Computed values

When SnCuAg2 [#31] (under biaxial strain of +1.6% in the (100) plane) is calculated with MACE-MPA-0 (machine-learned potential), the strain-induced change in total energy is 2.066 meV/atom and the average in-plane stress (tensile positive) is 1.139 GPa.